Crystal, Case, Method, Remark, "Core-level O 1s binding energy (from the vacuum level of the adsorbate-free surface, calibrated to one measured line) [eV]", Core-level O 1s binding-energy shift (relative to the substrate's own line) [eV]
low-cristobalite SiO2 (101) facet carrying trimethylsilyloxy groups at 2.4/nm² and OH at 2.4/nm², "O atom (in a molecule with no bond to the surface; bonded to H and C; accepting an H bond from O, donating an H bond to O) of intact adsorbed EtOH, coverage 0.61 per nm²", HSE06 ΔSCF on r²SCAN+rVV10 geometries, "its lab check passed, but had no case like this; one of several forms of this termination", 537.52, 0.30